Computed values

Formula, Symmetry, System, Functional, Remark, Result
otherwise H-terminated Si(111), -, "band of the Si-Si stretch of SiH3 bonded to Si (mixed with the motion of the slab's own bonds; one mode per cell) at the reacting site after the step SiH4(g) → SiH3* + H* (at two neighbouring top atoms (bare Si and bare Si)), 1.2 nm² cell", PBEsol, the product may have lower forms, harmonic wavenumber 447 cm-1
the gas-phase dissociation Ti(CF3)Cl3⁺ (rearranged) → TiCl3⁺ + CF3, -, -, ωB97M-V//ωB97X-D3(BJ), not checked against measurements, ΔE_diss(0 K) 0.92 eV
the reaction SiHCl3* → SiHCl2* + Cl* on Si-terminated TiSi(210) (axes b < c < a), -, -, optB88-vdW//rev-vdW-DF2, not checked against measurements, reaction energy with each species adsorbed separately -0.73 eV
"CH3CH(CH3)NCHCNC(CH3)CH3 adsorbate on NiSi2(111), Si-terminated", -, -, optB88-vdW//rev-vdW-DF2, the same calculation in rev-vdW-DF2 missed its lab check, "formation energy referenced to gas-phase CH4, NH3 and H2 6.82 eV"
one extra H2O molecule (intact or dissociated into two OH groups) in amorphous In-Ga-Zn-O (In:Ga:Zn = 1:3:6), -, -, HSE06, "a learned potential made the glass; not checked against measurements, and a related check on crystals missed", standard deviation over sites beside voids of the energy as two hydroxyls less that as the whole molecule 0.36 eV
"Ta(NMe2)5 adsorbed on hydroxylated monoclinic HfO2(-111), with 2.3 terminal OH and 2.3 bridging OH per nm²", -, "coverage 0.76 per nm², intact", rev-vdW-DF2//r²SCAN+rVV10, "not checked against measurements; at best metastable, as a reacted form is lower in r2SCAN+rVV10", "energy of adsorption, negative when adsorption is favorable -1.10 eV"
inward F diffusion at stepped Mo(321), -, "1.8 F atoms/nm², from its most stable site up to 2.15 Å deep to that 2.15 to 4.3 Å deep", r²SCAN+rVV10 on rescaled rev-vdW-DF2 geometries, not checked against measurements; a host atom moved far off its site, "energy barrier for the entire pathway, neglecting zero-point vibrational energy 0.74 eV"
α-cristobalite SiO2(101) with 4.9 single silanols per nm², -, "etch step (*O)3Si(NH2) + HF(g) → (*O)2SiF(NH2) + *OH (HF breaking the Si-O back bond), 1.63 nm² cell", rev-vdW-DF2//r²SCAN+rVV10, not checked against measurements, "energy change on adsorption of the intact reactant (negative if bound) -0.81 eV; reaction energy from separated reactants to product 0.34 eV; ΔE_rxn (separated reactants → product, best site found) -0.31 eV"
gaseous InMe(OH), -, name: hydroxo(methyl)indium, binary-encounter-Bethe (BEB) theory on Hartree-Fock orbitals with an ωB97M-V threshold, not checked against measurements, maximum total electron-impact ionization cross section 8.96 Å²; peak position of the electron-impact ionization cross section 80 eV
an O vacancy near the interface of HfO2/SiO2 on Si(110), -, "0.9 Å into the amorphous HfO2 from interface 2, the first interface of SiO2 with HfO2, at a site bonded to 3 Hf", r2SCAN, one site in one model; shallow levels aren't counted; a lower structure may be missing, "stable charge state q for E_F = E_V (Si) 2 e; q(E_F = E_C), Si 0.00 e"
gaseous SbO2Br, -, name: bromodioxoantimony, binary-encounter-Bethe (BEB) theory on Hartree-Fock orbitals with an ωB97M-V threshold, not checked against measurements, total electron-impact ionization cross section Q_ion(12 eV) 0.0976 Å²; total electron-impact ionization cross section Q_ion(15 eV) 0.933 Å²; total electron-impact ionization cross section Q_ion(20 eV) 3.14 Å²; total electron-impact ionization cross section Q_ion(30 eV) 6.22 Å²; total electron-impact ionization cross section Q_ion(50 eV) 8.85 Å²; total electron-impact ionization cross section Q_ion(70 eV) 9.51 Å²
"isolated calcium atom on a free-standing hexagonal BN monolayer with a quadruple vacancy, formed by removing one B atom and the three atoms bonded to it", -, -, RPBE on r²SCAN+rVV10 geometries, the same calculation in r2SCAN+rVV10 missed its lab check, "binding energy at the global-minimum site with respect to the free atom, positive if bound 0.64 eV; relative energy of the permeation transition state (reference: isolated atom) -0.09 eV; energy change from an adatom on the pristine sheet to the most stable site -0.74 eV; energy difference between the penetration transition state and an adatom on the pristine sheet, positive if the transition state is higher -0.18 eV"
net ALD reaction TiCl4(g) + 4 SiH2I2(g) → TiSi2(s) + 4 HI(g) + 4 HCl(g) + 2 SiI2(g), -, -, r²SCAN+rVV10//rev-vdW-DF2, "this method missed its lab check, putting depositions too far uphill", "electronic energy change of the reaction, ΔE 8.99 eV; reaction Gibbs energy at 200 °C with all gaseous species at partial pressures of 1 bar 5.64 eV; reaction Gibbs energy at 300 °C with all gaseous species at partial pressures of 1 bar 5.01 eV; reaction Gibbs energy at 400 °C with all gaseous species at partial pressures of 1 bar 4.37 eV"
reaction 1/2 Mo(s) + HI(g) → 1/2 MoI2(s) + 1/2 H2(g), -, -, rev-vdW-DF2, not checked against measurements, "electronic energy change of the reaction, ΔE -0.92 eV; reaction Gibbs energy at 200 °C with all gaseous species at partial pressures of 1 bar -0.44 eV; reaction Gibbs energy at 300 °C with all gaseous species at partial pressures of 1 bar -0.35 eV; reaction Gibbs energy at 400 °C with all gaseous species at partial pressures of 1 bar -0.26 eV"
half-Heusler SnAuMg, -, -, PBEsol, not checked against measurements, G/A (ballistic) across (001) 0.619 ×10¹⁵ S/m²; G/A (ballistic) across (110) 0.612 ×10¹⁵ S/m²; G/A (ballistic) across (111) 0.635 ×10¹⁵ S/m²; direction-averaged specific Sharvin conductance 0.622 ×10¹⁵ S/m²
wurtzite aluminum nitride, -, "point defect B_N, charge +4, B relaxed off the site, like an interstitial beside a vacancy, no free-carrier scattering, 1e20 defects/cm³", HSE06 (partly with r²SCAN force constants) + T-matrix and Boltzmann transport, the same calculation in r2SCAN missed its lab check on dopants that give free carriers; the defect's scattering is probably a little low, "average phonon-defect relaxation rate 1/τ at 2 THz, force-constant change only 1.4 ns⁻¹; average phonon-defect relaxation rate 1/τ at 3 THz, force-constant change only 8.0 ns⁻¹; average phonon-defect relaxation rate 1/τ at 4 THz, force-constant change only 48 ns⁻¹; average phonon-defect relaxation rate 1/τ at 6 THz, force-constant change only 230 ns⁻¹; average phonon-defect relaxation rate 1/τ at 8 THz, force-constant change only 270 ns⁻¹; average phonon-defect relaxation rate 1/τ at 12 THz, force-constant change only 270 ns⁻¹"
initial complex of Rh(CH2CHCH2)(CO)2 with AlH3 on the gas-phase ligand-exchange pathway to RhH(CO)2 + AlH2(CH2CHCH2), -, singlet, PBE0-D3(BJ)//ωB97X-D3(BJ), not checked against measurements, relative enthalpy ΔH at 298 K (isolated reactants taken as zero) -68.0 kJ/mol
"free-standing Hf0.5Zr0.5O2 slab (parent phase: monoclinic P21/c, orientation: (011), cation layers: 8)", -, "Hf and Zr in alternate planes, at +3% biaxial strain, bare", r²SCAN on r²SCAN+rVV10 geometries, not checked against measurements, "specific surface energy (mean of both faces, relative to the equally strained crystal) 1.53 J/m2; energy with respect to strain-free monoclinic bulk (P21/c) 523.6 meV per cation; bulk energy change from the unstrained monoclinic (P21/c) phase to the parent crystal at the slab's strain 46.0 meV per cation; abs(E_vac(top face) − E_vac(bottom face)) 0.07 eV"
bond scission of adsorbed CH3C(O)CHCCHCH that gives CH3C(O)CHCCHC* and H* on iridium (111), -, -, harmonic transition-state theory on RPBE//rev-vdW-DF2, -, "log10 of the forward rate constant in s⁻¹ at 200 °C 8.2; log10 of the forward rate constant in s⁻¹ at 300 °C 9.1; log10 of the forward rate constant in s⁻¹ at 400 °C 9.7; log10 of the reverse rate coefficient in s⁻¹ per surface site at 300 °C, for unit coverages of the reacting species 8.8"
a free-standing (-101) film of 8 cation layers cut from monoclinic (P21/c) ZrO2, -, with 1 × (O replaced by NH) on each face per 35 Å² cell, one-shot HSE06 on r²SCAN+rVV10 orbitals and geometries, not checked against measurements; sensitive to the arrangement of H; the k-mesh can miss a band edge, average ionization potential of the two surfaces 6.22 eV; χ (mean of both faces) 1.61 eV; theoretical bandgap energy (counting any surface states) 4.61 eV
InGaZnO4 (IGZO), P2/m, "point defect Ag_Ga, with its cations ordered, in its lowest form at each charge", HSEsol, the supercell may bias an open shell's anisotropy; not checked against measurements, "strain derivative of the defect formation energy, dE_f/dε, for biaxial tension in the (001) plane, q = -1, E_F at the VBM -196 meV/%; slope of defect formation energy vs. tensile strain, uniaxial stress along [100], charge -1, Fermi level at the valence band edge -35 meV/%"
a 6-atom Sb cluster on W(110), -, lowest flat-lying form, r²SCAN+rVV10, -, "shortest Sb-Sb distance in the cluster 3.32 Å; shortest distance to a surface W atom 2.68 Å; net atomic charge summed over the cluster, Bader method -1.35 e; cluster-projected net spin moment, Hirshfeld scheme 0.0 μ_B; cluster–support adhesion energy, E_adh (gas-phase cluster fixed in the adsorbed geometry as reference, positive for binding) 23.42 eV"
gas-phase reaction InCl2(OSiMe3) → InCl2 + OSiMe3, -, -, PBE0-D3(BJ), -, d(In-O) to the leaving ligand in the reactant 1.945 Å; cumulative Wiberg-Mayer bond order of the leaving ligand to the remaining fragment 0.80; relaxed force constant of the bond that breaks 336 N/m; sum of Bader atomic charges over the leaving ligand in the reactant -0.60 e; electronic dissociation energy to unrelaxed fragments 353 kJ/mol
oxygen vacancy in amorphous In–Ga–Zn–O (In:Ga:Zn = 5:1:6), -, "162-atom sample no. 4, Fermi level at the conduction band minimum, against ½O2", HSE06 (relaxed in HSE06), a learned potential made the glass; not checked against measurements, "E_f + E_m (lowest formation energy, long-range migration barrier), q = +2 3.46 eV"
IrSi (iridium monosilicide), Pnma, point defect Si_Ir, r²SCAN + defect scattering theory, "not checked against measurements; the crystal distorts easily, so it may depend on the cell; only the initial slope, as a whole at.% may add far less; may not be converged with the cell's size; may depend on the cell's size", Tr(Δρ_0)/(3c) (c → 0) 161 μΩ cm per at.%; specific residual resistivity along the a axis (dilute limit) 315 μΩ cm per at.%; dilute-limit defect resistivity per at.% for current along b 44.3 μΩ cm per at.%; specific residual resistivity along the c axis (dilute limit) 124 μΩ cm per at.%
amorphous In-Zn mixed oxide with a molar In-to-Zn ratio of 1:5, -, "O atom (neighbours Zn at 1.95 Å (which has 4 O), Zn at 1.96 Å (4 O), Zn at 1.98 Å (4 O), Zn at 2.04 Å (4 O)), defect-free, quenched sample 1", LAK ΔSCF on r²SCAN geometries, not checked against measurements; a learned potential made the glass, O 1s XPS binding energy shift vs. the mean over O atoms in the defect-free film 0.23 eV
amorphous indium gallium zinc oxide with an atomic ratio of In:Ga:Zn = 4:2:3, -, "In atom (with a share of the trapped electrons; neighbours O at 2.10, 2.15, 2.17 and 2.29 Å; nearest metal Zn at 3.18 Å; 3.62 Å from the defect) at interstitial H (charge -1; as a hydroxyl; nearest metals Zn at 2.3 Å, Zn at 2.5 Å, Zn at 2.7 Å, In at 2.7 Å and In at 2.8 Å)", HSE06 ΔSCF on r²SCAN geometries, "not checked against measurements; a learned potential made the glass; it may ionize in a larger cell; metals trap two of the electrons, and in HSE06 such forms are almost never as stable as charge +1; without the cell's charged background, about 0.2 eV higher per unit of positive charge", In 3d XPS binding energy shift vs. the mean over In atoms in the defect-free film -1.23 eV
amorphous In-Ga-Zn oxide (In:Ga:Zn = 2:1:3), -, "O atom (bonded to 1 In, 1 Ga and 2 Zn; 3.33 Å from the defect) at an O vacancy holding one H (charge +1; as H on metal; the missing O was bonded to 2 In and 1 Zn; nearest metals Zn at 1.8 Å, In at 2.0 Å, In at 2.3 Å, In at 3.3 Å and Zn at 3.5 Å)", r2SCAN, "not checked against measurements; a learned potential made the glass; without the cell's charged background, about 0.2 eV higher per unit of positive charge; with the core hole its sign may differ", "ΔE_B(O 1s, initial state) with respect to the pristine-film O average -0.19 eV; initial-state O 1s core-level binding energy shift relative to the same atom in the defect-free structure -0.13 eV"
"Cl-covered Si0.5Ge0.5(100) surface (2×1, 1 Cl on each dimer atom)", -, "etch step (*Ge)SiCl3 → *GeCl + SiCl2(g) (SiCl2 leaving; once the site has reacted with 2 Cl2), at the Si that starts bonded to Cl at 2.07, Cl at 2.07, Cl at 2.08, Cl at 2.69 and Ge at 2.55 Å, whose 2.07 Å bond breaks, whose 2.55 Å bond breaks, 1.22 nm² cell", HSE06-D3(BJ)//r²SCAN+rVV10 with a ωB97M-V cluster correction, r2SCAN+rVV10 missed its lab check on barriers; includes the strain of a crowded layer; one random arrangement of the alloy, activation barrier 1.20 eV
InAs (F-43m) with Be replacing 3.7% of the In atoms (6.6×10²⁰ cm⁻³), -, "periodic array of neutral dopants, at the undoped r2SCAN+rVV10 lattice", r2SCAN, not checked against measurements, spin–orbit coupling (SOC) contribution to the depth of E_F below the valence band top for the pure host with rigid bands at the same hole density 0.097 eV
regular O atom near the interface of amorphous Al2O3 on β-Ga2O3(-201), -, "3.4 Å into the amorphous Al2O3 from interface 2, total charge +1, reaction: O-H → H on another O, sought towards the channel's middle", r²SCAN + harmonic transition-state theory, one path at one site in one model; the products have a lower arrangement; only H's modes are counted; no tunnelling; not checked against measurements, "k_r,H/k_r,D at 125 °C 3.8; k_r,H/k_r,D at 400 °C 2.3"
SiN(CH3)2 adsorbed on Si-terminated Mo5Si3(110), -, -, r²SCAN+rVV10//rev-vdW-DF2, the same calculation in rev-vdW-DF2 missed its lab check, "energy of formation from CH4(g), NH3(g), SiH4(g) and H2(g) 0.72 eV"